DFT results

Compound; System; Theory; Remark; In 3d XPS binding energy shift vs. the mean over In atoms in the defect-free film [eV]
amorphous In-Zn oxide (In:Zn = 1:1); "In atom (neighbours O at 2.01, 2.07, 2.10, 2.24 and 2.35 Å; nearest metal Zn at 2.99 Å), defect-free, quenched sample 2"; r²SCAN ΔSCF; "not checked against measurements; a learned potential made the glass"; 0.05
amorphous multicomponent oxide with In, Ga and Zn cations in a mole ratio of 4:1:1; "In atom (with a share of the trapped electrons; neighbours O at 2.12, 2.16, 2.22 and 2.35 Å; nearest metal In at 2.86 Å; 1.89 Å from the defect) at an O vacancy (charge 0; the missing O was bonded to 3 In; nearest metals In at 1.5 Å, In at 1.9 Å, In at 2.9 Å, In at 3.5 Å and In at 3.7 Å)"; r²SCAN ΔSCF; "not checked against measurements; a learned potential made the glass; the structure isn't a minimum in HSE06"; -0.17